{"formula": "R3m InSe(0001)/P63/mmc MoTe2(0001) interface", "xc": "r²SCAN+rVV10 with HSE06 band edges", "valence band offset of InSe with respect to MoTe2 [eV]": -0.46, "conduction band offset of InSe with respect to MoTe2 [eV]": -0.55}
{"formula": "I41/amd BaCu2O2(112) on I4/mmm Tb2O2Te(101)", "xc": "r²SCAN+rVV10 with HSE06 band edges", "remark": "4f levels left out", "valence band offset of BaCu2O2 with respect to Tb2O2Te [eV]": -1.01, "conduction band offset of BaCu2O2 with respect to Tb2O2Te [eV]": -0.19}
{"formula": "I4/mmm Bi2O2Se(101)/Imma Zn2SnO4(001) [spinel (100)] interface", "xc": "r²SCAN+rVV10 with HSE06 band edges", "valence band offset of Bi2O2Se with respect to Zn2SnO4 [eV]": 1.34}
{"formula": "Fm-3m Mg2Sn(110)/Imma MgB7(010) interface", "xc": "r²SCAN+rVV10 with HSE06 band edges", "valence band offset of Mg2Sn with respect to MgB7 [eV]": 1.41, "conduction band offset of Mg2Sn with respect to MgB7 [eV]": -0.70}
{"formula": "F-43m BeS(110)/F-43m AlP(110) interface", "xc": "r²SCAN+rVV10 with HSE06 band edges", "valence band offset of BeS with respect to AlP [eV]": -1.10, "conduction band offset of BeS with respect to AlP [eV]": 0.71}
{"formula": "P63mc AlN(10-10)/P-3m1 CaZn2P2(10-11) interface", "xc": "r²SCAN+rVV10 with HSE06 band edges", "valence band offset of AlN with respect to CaZn2P2 [eV]": -2.28, "conduction band offset of AlN with respect to CaZn2P2 [eV]": 1.87}
{"formula": "P42/nmc ZrO2(101)/R3m MoS2(0001) interface", "xc": "r²SCAN+rVV10 with HSE06 band edges", "valence band offset of ZrO2 with respect to MoS2 [eV]": -2.44, "conduction band offset of ZrO2 with respect to MoS2 [eV]": 1.84}
{"formula": "Pbam Ca2SnO4(010)/Pnma LaRhO3(110) interface", "xc": "r²SCAN+rVV10 with HSE06 band edges", "valence band offset of Ca2SnO4 with respect to LaRhO3 [eV]": -2.09, "conduction band offset of Ca2SnO4 with respect to LaRhO3 [eV]": 0.24}
{"formula": "Pbam Bi2Al4O9(100) on P4/nmm LaCuOSe(102)", "xc": "r²SCAN+rVV10 with HSE06 band edges", "valence band offset of Bi2Al4O9 with respect to LaCuOSe [eV]": -2.31, "conduction band offset of Bi2Al4O9 with respect to LaCuOSe [eV]": -1.07}
{"formula": "P-3m1 Sm2O2S(0001) on P21/c La2SiO5(100)", "xc": "r²SCAN+rVV10 with HSE06 band edges", "remark": "4f levels left out", "valence band offset of Sm2O2S with respect to La2SiO5 [eV]": 1.36, "conduction band offset of Sm2O2S with respect to La2SiO5 [eV]": -0.95}
{"formula": "Fddd BaAu2P4(011)/I41/amd ZrSiO4(100) interface", "xc": "r²SCAN+rVV10 with HSE06 band edges", "valence band offset of BaAu2P4 with respect to ZrSiO4 [eV]": 3.77, "conduction band offset of BaAu2P4 with respect to ZrSiO4 [eV]": -1.95}
{"formula": "Pnma NdRhO3(001)/I-42d ZnSnP2(110) interface", "xc": "r²SCAN+rVV10 with HSE06 band edges", "remark": "4f levels left out", "valence band offset of NdRhO3 with respect to ZnSnP2 [eV]": -0.77, "conduction band offset of NdRhO3 with respect to ZnSnP2 [eV]": -0.22}
{"formula": "F-43m CdS(100)/I-42d MgSiAs2(001) interface, lattice match 2", "xc": "r²SCAN+rVV10 with dielectric-dependent hybrid r²SCAN band edges", "remark": "not checked against measurements", "valence band offset of CdS with respect to MgSiAs2 [eV]": -1.07, "conduction band offset of CdS with respect to MgSiAs2 [eV]": -0.44}
{"formula": "R-3m Ge4As2Te7(0001)/Fm-3m PbS(111) interface", "xc": "r²SCAN+rVV10 with HSE06 band edges", "valence band offset of Ge4As2Te7 with respect to PbS [eV]": -0.18}
{"formula": "Fm-3m CaO(100)/C2/c Y2GeO5(10-1) interface", "xc": "r²SCAN+rVV10 with HSE06 band edges", "valence band offset of CaO with respect to Y2GeO5 [eV]": 1.59, "conduction band offset of CaO with respect to Y2GeO5 [eV]": 1.04}
{"formula": "P-4m2 AlInP2(001) [zincblende (100)]/F-43m BeTe(100) interface, lattice match 2", "xc": "HSE06", "remark": "not checked against measurements", "valence band offset of AlInP2 with respect to BeTe [eV]": -0.86, "conduction band offset of AlInP2 with respect to BeTe [eV]": -1.05}